Calculated properties

Task: estimate the r²SCAN result for the Rh-Pd-Pt compound Rh₆PdPt₅ (Immm).
Answer: mean Bader effective charge QB of Rh 0.17 e, mean Bader effective charge QB of Pd 0.02 e and mean Bader effective charge QB of Pt -0.20 e

Q: What does r2SCAN+rVV10 give for La₈Sb₅Se (I4̄)?
A: The mean Bader effective charge QB of La is 1.29 e, the mean Bader effective charge QB of Sb is -1.76 e and the mean Bader effective charge QB of Se is -1.52 e.

Task: estimate the r2SCAN+rVV10 result for C₁₄H₃₀CuN₈O₂S₂ (P1̄).
Answer: mean Bader effective charge QB of Cu 0.99 e, mean Bader effective charge QB of C 0.49 e, mean Bader effective charge QB of O -1.20 e, mean Bader effective charge QB of N -1.18 e, mean Bader effective charge QB of H 0.13 e and mean Bader effective charge QB of S 0.08 e

Q: What does r²SCAN give for the Mn-Cr-Al compound Mn₂CrAl (P4/mmm)?
A: The mean Bader effective charge QB of Mn is -0.23 e, the mean Bader effective charge QB of Cr is 0.17 e and the mean Bader effective charge QB of Al is 0.29 e.